Formula  Case  Method  Remark  Bader charge of C (ground state) [e]  Bader charge of C (with the core hole, counting its charge) [e]  Adsorbate's gain of Bader electrons with the core hole (which overstates the charge transfer)  Range of the initial-state C 1s shifts over the like atoms (highest less lowest) [eV]
(101) face of alpha-cristobalite SiO2 carrying 4.9 hydroxyls per square nanometre as single silanols  C atom (bonded to 3 H and N; one of 6 alike) of intact adsorbed Al(NMe2)3, coverage = 0.61/nm2  r2SCAN on r2SCAN+rVV10 geometries  at best metastable, as a reacted form is lower  0.35  -0.76  0.07  0.22